{"compound": "CH3NCH2* on Pt(111)", "method": "rev-vdW-DF2", "remark": "this method missed its lab check on binding energies", "harmonic free energy of adsorption at 10 Pa (200 °C) [eV]": -0.21, "harmonic free energy of adsorption at 10 Pa (300 °C) [eV]": 0.07, "harmonic free energy of adsorption at 10 Pa (400 °C) [eV]": 0.35}
{"compound": "Al(N(CH3)2)2F on Al-terminated Ni2Al3(10-11)", "method": "r²SCAN+rVV10//rev-vdW-DF2", "remark": "the same calculation in rev-vdW-DF2 missed its lab check on binding energies", "harmonic free energy of adsorption at 10 Pa (200 °C) [eV]": -1.97, "harmonic free energy of adsorption at 10 Pa (300 °C) [eV]": -1.65, "harmonic free energy of adsorption at 10 Pa (400 °C) [eV]": -1.33}
{"compound": "Al(CH3)3 adsorbed on the Al/Ru-terminated RuAl(110) surface", "method": "RPBE//rev-vdW-DF2", "remark": "the same calculation in rev-vdW-DF2 missed its lab check on binding energies", "harmonic free energy of adsorption at 10 Pa (200 °C) [eV]": 0.69, "harmonic free energy of adsorption at 10 Pa (300 °C) [eV]": 0.97, "harmonic free energy of adsorption at 10 Pa (400 °C) [eV]": 1.25}
{"compound": "atomic I adsorbed on Al-terminated D023-ZrAl3(110)", "method": "rev-vdW-DF2", "remark": "this method missed its lab check on binding energies", "harmonic free energy of adsorption at 10 Pa (200 °C) [eV]": -2.12, "harmonic free energy of adsorption at 10 Pa (300 °C) [eV]": -1.92, "harmonic free energy of adsorption at 10 Pa (400 °C) [eV]": -1.71}
{"compound": "c-[CH2CH2CH2CHCH] adsorbed on NiAl(100) with Al termination", "method": "r²SCAN+rVV10//rev-vdW-DF2", "remark": "the same calculation in rev-vdW-DF2 missed its lab check on binding energies", "harmonic free energy of adsorption at 10 Pa (200 °C) [eV]": -0.61, "harmonic free energy of adsorption at 10 Pa (300 °C) [eV]": -0.33, "harmonic free energy of adsorption at 10 Pa (400 °C) [eV]": -0.06}
{"compound": "PF3 adsorbed on the NiSi (010) facet terminated by nickel and silicon (b axis shortest, c axis longest)", "method": "r²SCAN+rVV10//rev-vdW-DF2", "remark": "the same calculation in rev-vdW-DF2 missed its lab check on binding energies", "harmonic free energy of adsorption at 10 Pa (200 °C) [eV]": -0.07, "harmonic free energy of adsorption at 10 Pa (300 °C) [eV]": 0.18, "harmonic free energy of adsorption at 10 Pa (400 °C) [eV]": 0.42}
{"compound": "SiCl2 adsorbed on Rh(100)", "method": "optB88-vdW//rev-vdW-DF2", "remark": "the same calculation in rev-vdW-DF2 missed its lab check on binding energies; some starts fell apart, so it may be short-lived", "harmonic free energy of adsorption at 10 Pa (200 °C) [eV]": -2.21, "harmonic free energy of adsorption at 10 Pa (300 °C) [eV]": -1.95, "harmonic free energy of adsorption at 10 Pa (400 °C) [eV]": -1.70}
{"compound": "atomic Cl adsorbed on Al/Cu-terminated η2-CuAl(001) (axes b < c < a)", "method": "r²SCAN+rVV10//rev-vdW-DF2", "remark": "the same calculation in rev-vdW-DF2 missed its lab check on binding energies", "harmonic free energy of adsorption at 10 Pa (200 °C) [eV]": -3.16, "harmonic free energy of adsorption at 10 Pa (300 °C) [eV]": -2.96, "harmonic free energy of adsorption at 10 Pa (400 °C) [eV]": -2.76}